[r2SCAN+rVV10] merenskyite (PdTe2): calculated density = 8.18 g cm⁻³, signed distance to the hull of all other phases (positive above) = -52 meV per atom, cohesive energy = 3.50 eV atom⁻¹, density of states at the Fermi energy = 0.47 per eV per atom; vs expt.: density = 8.33 g/cm³ (Cd(OH)2 (C6) type, single crystal, pycnometry)